Simulation summary

Task: estimate the r2SCAN result for Sc3Mg intermetallic (space group No. 123).
Answer: worst-axis resistivity scaling figure of merit ρ0 × λ 26.1 ×10⁻¹⁶ Ω m² and transport spin polarization Pt -37 %

Q: What does r2SCAN give for Ba3Pt4In2 intermetallic (space group No. 12)?
A: The density of states at the Fermi level is 0.34 per eV per atom.

Task: estimate the GW (G0W0 from r2SCAN) result for Ba2HfS4 (barium hafnium sulfide) (space group No. 139).
Answer: calculated direct gap Eg^dir 2.27 eV, QP weight at the VBM 0.75, quasiparticle weight at the conduction band minimum 0.79, calculated Eg^SOC 2.08 eV and calculated Eg^dir (with SOC) 2.20 eV

Q: What does r2SCAN give for the 193Ir Mössbauer spectrum of RhIrIn2 (space group P4/mmm)?
A: The Ir isomer shift relative to Ir metal is -1.54 mm/s.

Q: What does r2SCAN give for YPtF7 (yttrium platinum fluoride) (space group No. 14)?
A: The elastic stiffness constant C11 is 102 GPa, the elastic stiffness constant C12 is 30.2 GPa, the elastic stiffness constant C13 is 49.9 GPa, the elastic stiffness constant C22 is 70.0 GPa, the elastic stiffness constant C23 is 47.4 GPa and the elastic stiffness constant C33 is 106 GPa.

Q: What does r2SCAN give for KLi2PbF8 (potassium lithium lead fluoride) (space group No. 2)?
A: The onset of opposite-spin states below the top of the valence band is 0.40 eV and the opposite-spin conduction band edge above the CBM is 1.25 eV.

Q: What does HSE06 give for Li3Y2PaS6 (lithium yttrium protactinium sulfide) (space group No. 12)?
A: The calculated bandgap is 0.00 eV.

Task: estimate the r2SCAN result for TmRuGa3 intermetallic (space group No. 221).
Answer: interband contribution to ε2 at 0.5 eV 42, interband contribution to ε2 at 0.75 eV 24, interband contribution to ε2 at 1 eV 18, interband contribution to ε2 at 1.25 eV 17, interband contribution to ε2 at 1.5 eV 21 and interband contribution to ε2 at 2 eV 25

Q: What does r2SCAN give for Mg2CdOsO6 (magnesium cadmium osmium oxide) (space group No. 146)?
A: The magnetization M is 0.20 μB per atom.

Task: estimate the r2SCAN shifted to the HSE06 gap result for FrReF8 (francium rhenium fluoride) (space group No. 129).
Answer: long-wavelength refractive index 1.66, high-frequency dielectric constant 2.76, n(589 nm) 1.69, zero-frequency electronic birefringence Δn(0) 0.034, birefringence Δn at 589 nm 0.033 and Abbe number 33

Q: What does r2SCAN give for ScSn intermetallic (space group No. 63) (remark: metallic, and in good metals electrons carry most of the heat)?
A: The electronic part of the thermal conductivity at 300 K derived from the electrical resistivity via the W–F law is 28 W/mK, the bulk/shear modulus ratio is 2.30, the longitudinal sound velocity is 4.57 km s⁻¹, the speed of sound (transverse waves) is 2.40 km s⁻¹, the average sound velocity is 2.68 km s⁻¹, the TD is 278 K and the κL,min is 0.63 W/mK.

Q: What does r2SCAN+U give for Bi2NiRuO8 (bismuth nickel ruthenium oxide) (space group No. 65)?
A: The conduction-band density-of-states effective mass is 1.9 m_e, the effective DOS Nc (T = 300 K) is 6.6e+19 cm^-3, the energy of the next same-spin conduction band above the lowest conduction band is 0.28 eV, the hole effective mass is 1.2 m_e, the hole density-of-states effective mass is 2.5 m_e and the 300 K effective density of valence-band states NV is 9.8e+19 cm^-3.